We ran a fit to the RPA's screening (on r²SCAN's bands) on Ga6TeSe4S4 (space group Pmmn) and found that its inverse range of the screening is 1.22 Å⁻¹. When CsZnSb (space group I4/mmm) is calculated with r²SCAN+rVV10, the net moment is 0.00 μB per atom. We ran r²SCAN+U on fingerite (Cu11V6O26) and found that its density is 4.78 g/cm³ and its energy above competing phases is 6 meV/atom. Experimentally, it has a density of 4.776 g/cm³ (fingerite, from X-ray cell). When the (11-1) surface of La2RhIrO6 (space group C2/m) is calculated with r²SCAN, the surface energy is 1.39 J/m². We ran r²SCAN on Cu2SeS (space group P4/nmm) and found that its least plasma energy over polarisations is 2.87 eV, its ratio of the second-greatest to the greatest of the three principal plasma energies is 1, its share of sunlight that a flat surface absorbs is 41 %, its transmittance of daylight through a film 200 nm thick is 4 %, its plasmonic quality −ε1/ε2 at 555 nm is 0.00 and its reflectance at 555 nm is 11 %. We ran r²SCAN on Ti2NbCN2 (space group P63mc) and found that its bulk modulus is 296 GPa. When Zn2AlAsSe2 (space group Cmc21) (carriers: electrons) is calculated with a thermal average over PBEsol's bands (fitted to HSE06's), the electrons' conductivity mass on HSE06's bands is 0.145 mₑ. When ScNb4C4N (space group I4/mmm) is calculated with GGA-PBEsol, the energy of formation is -0.89 eV per atom. We ran r²SCAN, for the best-conducting or the mean polarisation on Ti2Nb3W5Si8N22 (space group P3m1) (remark: above a zero of ε1 at 1.78 eV that is too damped to count) and found that its energy of the lowest plasmon for the best-conducting or the mean polarisation is 16.78 eV. We ran r²SCAN on the (113) surface of SrMgBiH (space group P4/nmm) (remark: may be polar) and found that its surface energy is 0.65 J/m². We ran r²SCAN, from the Fermi surface on Al4Ge (space group R-3m) and found that its mean plasma frequency is 10.84 eV. We ran r²SCAN on Li4MoO5 (space group P-1) and found that its density is 3.85 g/cm³, its energy above competing phases is 11 meV/atom and its cohesive energy is 4.90 eV/atom.